## ScAl2BN4 (space group P3m1)
PBEsol results
hole mass (harmonic mean over directions): 0.997 m_e

## HfPtS4 (space group P2/m)
optB88-vdW results
bulk modulus: 40 GPa

## InAlSe3 (space group Cm)
PBE+D3(BJ) results
remark: doubtful
hole mass (harmonic mean over directions): 0.573 m_e

## Ge3Si3N8 (space group P-6), +2% uniaxial strain along [0001], other dimensions held
PBE results
energy relative to the unstrained cell: 5.864 meV/atom
uniaxial stress, positive in tension: 8.514 GPa

## Sn3GeSe8 (space group C2/m)
PBE+D3(BJ) results
density: 5.947 g/cm³
mean distance to the nearest neighbour: 2.649 Å

## Ti4HfCN4 (space group R3m)
PET-OMAD-S (machine-learned potential) results
shear modulus (Hill average): 164.9 GPa
Young's modulus (Hill average): 406.0 GPa
elastic constant C11: 454.5 GPa
elastic constant C12: 123.5 GPa
elastic constant C13: 168.6 GPa
elastic constant C33: 435.0 GPa

## ordered In0.5Ga0.5S0.5Se0.5, 2D sheet, +1.5% biaxial strain in its plane
PBE results
calculated band gap: 1.26 eV

## SrZrPd4Si4 (space group P4mm)
PBE results
lattice constant a: 4.196 Å
lattice constant c: 9.951 Å
density: 6.794 g/cm³
mean distance to the nearest neighbour: 2.557 Å

## LiBaF3 (space group Pm-3m), +3% shear strain between [110] and [001]
GW (G0W0@PBE) results
calculated smallest direct gap: 9.795 eV
lab value: unstrained LiBaF3 (Pm-3m): band gap 9.8 eV

## ordered BaZr0.5Ti0.5O3 (space group Fm-3m)
PBE results
energy of formation: -3.19 eV/atom

## Na2SrV4O12 (space group P4/nbm)
HSE06 results
calculated smallest direct gap: 4.484 eV

## cubic AlP
PBE results
Poisson's ratio (Hill average): 0.261
Vickers hardness (empirical estimate): 7.117 GPa
longitudinal speed of sound in a polycrystal: 7.946 km/s
transverse speed of sound in a polycrystal: 4.520 km/s
elastic Debye temperature: 543.5 K
lab value: microindentation hardness 5.5 GPa, Debye temperature 687 K (300 K)